{"compound": "LiAg3Pd2H4", "space_group": "Amm2", "system": "(010) surface, 9.2 Å film", "method": "DFT-PBE", "work function [eV]": 4.49}